1. silicon, Pt–As complex (Pt_Si–As_Si), charge 0, spin 1/2, about Cs symmetry, nucleus: Si with 3 Si at 2.34 to 2.36 Å and 1 As at 2.38 Å, 3.88 Å from the atom with the most spin, mean of 2 alike: DD-PBE0 on HSE06 geometries (remark: the isotropic part lacks core polarization) ²⁹Si a_iso -12.4 MHz, ²⁹Si dipolar hyperfine coupling T (A∥ = a_iso + 2T) -1.97 MHz
2. 4H-silicon carbide (space group P63mc), vacancy–Ti complex (V_Si–Ti_Si), 4H polytype, charge -2, spin 1, on the hexagonal site of Si and the quasi-cubic site of Si, about Cs symmetry, nucleus: Si with 4 C at 1.84 to 1.91 Å, 3.65 Å from the atom with the most spin: r2SCAN on HSE06 geometries (remark: the isotropic part lacks core polarization) ²⁹Si a_iso 11.7 MHz, ²⁹Si dipolar hyperfine coupling T (A∥ = a_iso + 2T) 0.08 MHz